DFT results

Q: What does r2SCAN+D3(BJ) give for SnZrS3Te (Cm)?
A: The average volume per atom is 25.0 Å^3/atom.

Q: What does r2SCAN+SOC give for the Zn2ZrSc (110) surface (Fm-3m) (7.0-Å-thick slab)?
A: The WF is 4.06 eV.

Q: What does MACE-MPA-0 (machine-learned potential) give for Ni2VTiGe4 (I4/mmm)?
A: The K_0 is 152 GPa.

Task: estimate the r²SCAN result for a (100) slab of InPtMg (approximately 14 Å thick, with Sn on the outermost In sites).
Answer: WF 4.10 eV